DFT results

PBEsol run on Hf2TiN3 (I4/mmm), (001) surface plane, thickness t = 20.2 Å (remark: doubtful: it includes the strain energy of another functional's geometry) finished: surface energy = 1.57 J/m²
LDA run on In2SeS (P-3m1), sheet, 1 ML (remark: doubtful) finished: ionization energy = 6.20 eV